r2SCAN with HSE06 band edges predicts that indium incorporated on the zinc sublattice in 8H-ZnS (space group #186) (Wyckoff position 2b at (1/3, 2/3, 0.75)) (remark: further charges may be stable) has an unpaired-spin count for q = +1 of 0.00 and an unpaired-spin count for q = 0 of 1.